Computed values

1. tetragonal Pt2VGa (space group P4/mmm): r2SCAN reflectivity at 450 nm 56 %, reflectivity at 550 nm 54 %, reflectivity at 633 nm 51 %, reflectivity at 650 nm 51 %